DFT results

Within r2SCAN+rVV10, butanal adsorbed on α-cristobalite SiO2(101) with 4.9 single silanols per nm² (molecular adsorption, coverage 0.61 nm⁻²) (remark: at best metastable, as a reacted form is lower in r2SCAN+rVV10) is found to have a surface distortion energy of 0.24 eV, a ΔE_def of the adsorbate of 0.02 eV, an interaction energy of the strained adsorbate and surface in the distortion/interaction analysis of -1.13 eV and a non-local van der Waals contribution to the adsorption energy of -0.27 eV.